At the DFT (PBEsol) level, neutral V(Pd) in monoclinic AlBBa₂Pd₆ (space group C2/m, #12) (relative to the pure elements, supercell of 30 atoms) (remark: doubtful: it relaxed to a cell whose proportions differ from the given one's by over 8%) shows an E_f of 1.4 eV. According to HSE06 hybrid DFT, neutral V(Au) (site 2 of 3) in tetragonal Au₄Ge₃Sr₂Zn (space group P-4m2, #115) (relative to the pure elements, supercell of 30 atoms) (remark: doubtful: it includes the strain energy of another functional's geometry) has an E_f of 0.9 eV. According to r2SCAN meta-GGA, neutral Ge(Co) (6-fold site) in rhombohedral Co₇Ge₃Si₃Ti₄ (space group R3m, #160) (relative to the pure elements, supercell of 34 atoms) has an E_f of 4.4 eV. At the DFT-LDA level, neutral V(S) (site 6 of 8) in triclinic MoS₈TaW₂ (space group P1, #1) (relative to the pure elements, supercell of 24 atoms) (remark: doubtful: it includes the strain energy of another functional's geometry) shows an E_f of 3.4 eV. According to DFT (PBEsol), neutral V(C) (site 1 of 6) in trigonal C₆NbTa₄Ti (space group P3m1, #156) (relative to the pure elements, supercell of 48 atoms) (remark: doubtful) has an E_f of 0.7 eV. At the DFT-LDA level, neutral Liᵢ in monoclinic AgS₂ (space group P2/c, #13) (S-rich case, periodic cell with 24 atoms) (remark: doubtful: it includes the strain energy of another functional's geometry) shows an E_f of -1.9 eV. At the HSE06 hybrid DFT level, a neutral Ag-on-Te antisite in Pd4Ag3Te (space group I4/mmm) (32-atom cell, from the pure elements) (remark: doubtful: it includes the strain energy of another functional's geometry) shows an E_f of 0.6 eV. At the r2SCAN meta-GGA level, a neutral Si vacancy (site 3 of 3) in Ge3Si (space group P3) (72-atom cell, Ge-rich) (remark: doubtful) shows an E_f of 2.6 eV. According to DFT-LDA, neutral Hᵢ in orthorhombic Al₅Ga₃P₈ (space group Amm2, #38) (relative to the pure elements, supercell of 32 atoms) (remark: doubtful: it includes the strain energy of another functional's geometry) has an E_f of 1.5 eV. At the DFT (PBEsol) level, neutral V(Mg) (site 1 of 2) in trigonal Cd₂MgTe₃ (space group P3m1, #156) (relative to the pure elements, supercell of 36 atoms) shows an E_f of 3.7 eV. According to SCAN, neutral V(Ta) (14-fold site) in hexagonal Cr₃Ta₄ (space group P6/mmm, #191) (Cr-rich case, periodic cell with 28 atoms) (remark: doubtful: it includes the strain energy of another functional's geometry) has an E_f of 3.4 eV. According to AM05, neutral Ni(Cu) in tetragonal AgCu₂Ni (space group P4/mmm, #123) (relative to the pure elements, supercell of 32 atoms) (remark: doubtful: it includes the strain energy of another functional's geometry) has an E_f of 0.3 eV. At the OFR2 level, neutral Sb(Pd) in rhombohedral O₈Pd₃Sb (space group R-3m, #166) (relative to the pure elements, supercell of 24 atoms) (remark: doubtful: it includes the strain energy of another functional's geometry) shows an E_f of -2.1 eV. According to DFT-LDA, neutral Y(Sc) in monoclinic In₂N₄ScY (space group P2/m, #10) (relative to the pure elements, supercell of 32 atoms) (remark: doubtful: it includes the strain energy of another functional's geometry) has an E_f of 0.0 eV. According to DFT (PBEsol), neutral V(Sn) (site 2 of 3) in tetragonal Ca₂CoSn₈ (space group P4/mmm, #123) (relative to the pure elements, supercell of 33 atoms) has an E_f of 0.8 eV. At the SCAN level, a neutral Ca vacancy in RbKCaH4 (space group I4mm) (35-atom cell, from the pure elements) (remark: doubtful: it includes the strain energy of another functional's geometry) shows an E_f of 7.3 eV. According to DFT-LDA, neutral Seᵢ in orthorhombic MoS₆Se₂Ta₃ (space group Imm2, #44) (relative to the pure elements, supercell of 24 atoms) (remark: doubtful: it includes the strain energy of another functional's geometry) has an E_f of 1.4 eV. According to DFT (PBEsol), neutral V(Ag) in tetragonal AgCoTi₄ (space group P4/mmm, #123) (relative to the pure elements, supercell of 24 atoms) has an E_f of 1.7 eV. According to PET-OMat-S (machine-learned potential), neutral V(Te) (site 2 of 2) in rhombohedral STeZn₂ (space group R3m, #160) (relative to the pure elements, supercell of 32 atoms) has an E_f of 2.6 eV. According to HSE06 hybrid DFT, a neutral Mg interstitial in MgZn5SeTe5 (space group P3m1) (36-atom cell, from the pure elements) (remark: doubtful: it includes the strain energy of another functional's geometry) has an E_f of 2.1 eV. According to MS0, neutral Bᵢ in rhombohedral NZr₃ (space group R-3c, #167) (N-rich case, periodic cell with 32 atoms) (remark: doubtful: it includes the strain energy of another functional's geometry) has an E_f of -0.5 eV. At the MACE-MPA-0 (machine-learned potential) level, neutral Oᵢ in trigonal CdPb₂SeTe₂ (space group P3m1, #156) (relative to the pure elements, supercell of 24 atoms) shows an E_f of -0.9 eV. At the r2SCAN+SOC level, neutral V(Pd) (12-fold site) in tetragonal HgPd₅Se (space group P4/mmm, #123) (relative to the pure elements, supercell of 28 atoms) shows an E_f of 1.2 eV. At the r2SCAN+SOC level, neutral V(Ge) (site 3 of 3) in monoclinic Ge₃Si₂ (space group C2/c, #15) (Ge-rich case, periodic cell with 50 atoms) (remark: doubtful: it includes the strain energy of another functional's geometry) shows an E_f of 3.6 eV.